Calculated properties

Formula	Symmetry	Case	Functional	Remark	Result
monoclinic HfO2	P21/c	Al on Hf's site next to a vacancy of O, in its lowest form at each charge	DD-r²SCAN	the supercell may bias an open shell's anisotropy; not checked against measurements	algebraically smallest eigenvalue of Pij, the elastic dipole tensor, in the 0 charge state (positive if the crystal expands) -11.6 eV; median of the three elastic dipole tensor eigenvalues for the defect with charge 0 (positive when the crystal tends to expand) -5.7 eV; largest eigenvalue of the defect force-dipole tensor at charge 0 (positive when the defect expands the lattice) 0.3 eV
α-AlF3(01-12) at the pentacoordinated surface site	-	reaction Al* + F* + Hacac(g) → Al(acac)* + HF(g) at a top Al atom (originally bonded to 5 F), periodic surface cell, 1.92 nm² in area	r²SCAN+rVV10	not checked against measurements	reaction energy of ligand uptake -1.24 eV